{"formula": "Cl-terminated monoclinic HfO2(-111) (2.3 terminal and 6.9 bridging Cl nm⁻²)", "case": "reaction Ru(tmm)(CO)3 → Ru(tmm)(CO)2* + CO (Ru(tmm)(CO)3 = tricarbonyl(trimethylenemethane)ruthenium), 10 Pa gas pressure, 1.31 nm² cell", "xc": "transition-state theory on HSE06-D3(BJ)//r2SCAN+rVV10", "remark": "r2SCAN+rVV10 missed its lab check on sticking probabilities; includes the strain of a crowded layer", "Arrhenius activation energy of the reaction from the adsorbed state (250 °C) [eV]": 1.94, "log10 of the rate constant of the reaction from the adsorbed state in s⁻¹ (250 °C)": -4.6, "log10 of the reverse rate constant in s⁻¹ (250 °C)": 5.7, "log10 of the reaction probability per collision (250 °C)": -16.7}